Computed values

Crystal, Case, Theory, Remark, Result
cluster of 4 magnesium atoms on the otherwise adsorbate-free (110) face of rutile TiO2, "most stable configuration found, no reaction with the surface", rev-vdW-DF2, the same calculation in r2SCAN+rVV10 missed its lab check; the program warned about an electronic state; depends on the slab's thickness, dissociation energy for loss of one atom as an isolated adatom -0.46 eV
"a 4-atom Fe cluster on TiN(111), with a full layer of O in the places of the next N", "lowest form found, unreacted with the surface", RPBE, the same calculation in r2SCAN+rVV10 missed its lab check; rests on an intact structure that is metastable against reacting with the surface; an idealized termination, dissociation energy for loss of one atom as an isolated adatom 0.66 eV
5-atom Mg nanocluster on β-Si3N4(10-10) whose surface holds 4.5 NH2 and 4.5 NH per nm², "most stable configuration found, no reaction with the surface", PBEsol, the same calculation in r2SCAN+rVV10 missed its lab check; may include a change of the surface itself, dissociation energy for loss of one atom as an isolated adatom 0.63 eV
"a 6-atom Re cluster on a free monolayer of MoS2, with one top S in 16 missing", "lowest form found, unreacted with the surface", r²SCAN+rVV10, this method missed its lab check; each separated part has a vacancy of its own; rests on an intact structure that is metastable against reacting with the surface, dissociation energy for loss of one atom as an isolated adatom 1.62 eV; ΔE of fission into supported clusters of size 4 and 2 2.13 eV; ΔE of fission into supported clusters of size 3 and 3 3.77 eV
Ag_3 adsorbed on the (2×1) O/Mo(110) surface with 0.50 ML O in triply coordinated sites, "most stable configuration found, no reaction with the surface", r²SCAN+rVV10, this method missed its lab check; rests on an intact structure that is metastable against reacting with the surface, dissociation energy for loss of one atom as an isolated adatom 0.31 eV